Al₅NAs₄ in Cm, no. 8, neutral V_Al center (site 1 of 5), supercell of 30 atoms
functional: DD-r2SCANH
remark: doubtful: the moment doesn't fit the electron count, so bands are partly filled on this k-mesh
calculated largest eigenvalue gap in the neighborhood of the Fermi level: 0.455 eV
calculated ε(lowest unoccupied) − ε(highest occupied): 0.000 eV
total spin moment per cell: 1.5 μ_B
largest local magnetic moment (spin contribution): 0.356 μ_B

MgZr3Ti2 in P4/mmm, (110) surface, 8.5 Å film
functional: DFT (PBEsol)
workfunction: 3.8 eV

Cd₂HgTe₃ in Pmn2₁, no. 31, (010) face, 13.8-Å-thick slab
functional: DFT-LDA
ionization potential: 5.4 eV

Mg₂Zn₂Se₃Te in Cm, no. 8, neutral V_Te center, 32-atom cell, μ_i = μ_i(pure element)
functional: DFT (PBEsol)
E_f: 3.0 eV

Hf₄Zr₃N₇ in C2/m, no. 12, neutral Oᵢ center, 42-atom cell, μ_i = μ_i(pure element)
functional: HSE06 hybrid DFT
remark: doubtful: it includes the strain energy of another functional's geometry
E_f: -0.8 eV

MgZnSi2P4 in I-4
functional: SCAN+rVV10
electron effective mass: 0.33 mₑ

LaFeAl₄ in Pmma, no. 51
functional: r2SCAN meta-GGA
volume per atom: 18 Å³ per atom

Co₂NiCu₃ in P3m1, no. 156, (11-20) face, 4.9-Å-thick slab
functional: r2SCAN meta-GGA
magnetization M: 0.8 μB/atom

Sc₂IrPt in P4/mmm, no. 123, (110) face, 9.1-Å-thick slab
functional: HISS
workfunction: 4.1 eV

Ba₂Ag₃Se₂S₂ in I4/mmm, no. 139, (100) face, 7.1-Å-thick slab
functional: HSE06 hybrid DFT
calculated bandgap energy: 0.0 eV

TaNb₃Co₄ in Pm, no. 6
functional: r2SCAN meta-GGA
calculated bandgap energy: 0.0 eV

LaYAgZn in P4mm, no. 99
functional: HSE06 hybrid DFT
density of states N(E) averaged over approximately E_F ± 0.4 eV: 0.714 states/eV per atom

La₂NiGa₈ in Cmmm, no. 65, Sc_La center, site fraction 1/6
functional: DFT-LDA
remark: doubtful: it includes the strain energy of another functional's geometry
substitution energy: 0.0 eV

La₂Nb₂O₅S₂ in I4/mmm, no. 139, N_O center (4-fold site), N doping level: 20%
functional: DFT-LDA
density of states N(E) averaged over approximately E_F ± 0.4 eV: 0.265 states/eV per atom

La₂OS₂, (010) film, roughly 8 angstroms thick, using the ordered phase's crystallographic axes, outermost sulfur atoms replaced by selenium
functional: HSE06 hybrid DFT
calculated bandgap energy: 2.5 eV

zinc-blende SiC, Mn_Si center, site fraction 1/16
functional: HSE06 hybrid DFT
remark: doubtful: it includes the strain energy of another functional's geometry
substitution energy: 4.0 eV

Cu2HfS3 in P21/m
functional: vdW-DF3-opt1
hole conductivity effective mass (directional harmonic mean): 0.511 mₑ

ZnGaNO in Pmc2₁, no. 26
functional: HSE06 hybrid DFT
volume per atom: 12 Å³ per atom

RuIr2Co in Cm
functional: optB88-vdW
magnetization M: 0.3 μB/atom

IrPdZnSn in I-4m2, no. 119, (100) face, 6.2-Å-thick slab
functional: SevenNet-0 (machine-learned potential)
surface formation energy: 0.9 J m-2

Ca2NCl in P63/mmc, (11-20) surface, 9.0 Å film
functional: HSE06 hybrid DFT
ionization potential: 3.8 eV

NbWMo2 in F-43m, (110) surface, 9.0 Å film
functional: HSE06 hybrid DFT
remark: doubtful
workfunction: 4.6 eV

GaAlP₂ in P3m1, no. 156, Pb_Al center (site 3 of 4), site fraction 1/16
functional: HSE06 hybrid DFT
calculated ε(lowest unoccupied) − ε(highest occupied): 0.000 eV

Sr₂MgIr₃Sb₄ in P-4m2, no. 115, neutral V_Sb center (site 1 of 3), supercell of 30 atoms
functional: r2SCAN meta-GGA
density of states N(E) averaged over approximately E_F ± 0.4 eV: 0.532 states/eV per atom